## layered hexagonal GaN co-doped with 16.7 cat% Ca and 16.7 cat% Hf, held flat, clamped to the wurtzite phase's (0001) plane at -2% biaxial strain, one quasi-random Ga32Ca8Hf8N48 cell
GGA-PBEsol results
remark: not checked against measurements
lattice constant a: 3.282 Å
lattice constant c: 5.409 Å